Simulation summary

## SiZr (Cmcm, #63), stoichiometric compound
PBEsol + transition-state theory with r2SCAN vibrations results
remark: the same calculation in r2SCAN missed its lab check on diffusion in compounds; a lower path may exist
diffusion activation energy Q of Zr along [010] for net transport, not tracer diffusion, at 300 °C: 7.20 eV
log10 of the mass-transport (non-tracer) diffusion coefficient of Zr along the b axis in cm²/s at 100 °C: -95.7
log10 of the mass-transport (non-tracer) diffusion coefficient of Zr along the b axis in cm²/s at 300 °C: -61.8
log10 of the mass-transport (non-tracer) diffusion coefficient of Zr along the b axis in cm²/s at 400 °C: -52.4

## single Cu adatom on Ta(110) with 0.25 ML Mo substituted into the top layer
r2SCAN+rVV10 results
remark: the program warned about an electronic state; the added element's arrangement is assumed
d_min(adatom–Mo) at the lowest-energy adsorption site: 2.52 Å
height above the topmost atom of the clean surface at the most stable adsorption site: 1.83 Å
Bader partial charge at the energetically preferred site: -0.40 e
abs(ms) of the adatom from Hirshfeld partitioning, lowest-energy adsorption site: 0.00 Bohr magnetons

## MgCp2 adsorbed on bare α-quartz SiO2(0001), closed by siloxane bridges, 0.70 intact molecules per nm²
r2SCAN+rVV10 results
slab deformation energy: 0.00 eV
molecular deformation energy on adsorption: 0.00 eV
interaction energy of the strained adsorbate and surface in the distortion/interaction analysis: -0.44 eV
nonlocal dispersion contribution to the adsorption energy: -0.33 eV

## fluorinated α-Al2O3(0001), θ(F) = 15.3 nm⁻², ligand transfer F* + BCl3 → Cl* + BFCl2, which hands Cl to a top Al atom (originally bonded to 3 O and 3 F; already with 2 Cl in place of as many F), surface area of 1.37 nm² per cell
transition-state theory on ωB97M-V//r2SCAN+rVV10 results
remark: r2SCAN+rVV10 missed its lab check on barriers; a lower path may exist; a surface atom is also pulled from its site
log10 of the reaction rate per free site (s⁻¹) from the gas at 1 Torr and 150 °C: -17.2
log10 of the reaction rate per free site (s⁻¹) from the gas at 1 Torr and 250 °C: -13.1
log10 of the reaction rate per free site (s⁻¹) from the gas at 1 Torr and 350 °C: -10.2
common logarithm of the elementary-step rate constant in s⁻¹ at 150 °C, referenced to the adsorbed state: -10.3
common logarithm of the elementary-step rate constant in s⁻¹ at 250 °C, referenced to the adsorbed state: -5.5
common logarithm of the elementary-step rate constant in s⁻¹ at 350 °C, referenced to the adsorbed state: -2.3

## GaP (F-43m, #216), Cd_Ga at the (110) APB, after a lateral shift from the ideal structure, charge state -1
r2SCAN (VASP) results
remark: not checked against measurements; the reference site may not be converged
ΔE_seg (site adjacent to the fault plane, nearest position, negative = segregation favored): 0.246 eV
ΔE_seg (most favorable site near the fault, negative = segregation favored): -0.162 eV

## gas-phase dissociation BEtCl → BEt + Cl
CCSD(T)//ωB97X-D3(BJ) results
remark: not checked against measurements
ΔE_diss(0 K): 3.99 eV

## a 2-atom Ir cluster on chlorinated monoclinic HfO2(-111), with 2.3 terminal Cl and 6.9 bridging Cl per nm², lowest form found, including any reaction with the surface
HSE06+D3(BJ)//r2SCAN+rVV10 results
remark: the same calculation in r2SCAN+rVV10 missed its lab check; may include a change of the surface itself; it reacts with the surface, and a lower structure may well be missing
average adatom–adatom binding energy per atom of the cluster, isolated-adatom reference (positive = attractive): 0.61 eV
binding energy per atom relative to free atoms (positive = bound): 4.44 eV

## Si, H_i-Pd_Si associate, spin state with total moment 0 μB for defect charge +1 and 1 μB for defect charge 0
DFT-HSE06 results
remark: such values missed their lab check
luminescence band width at 0 K for capture of a hole by the defect with charge 0: 0.11 eV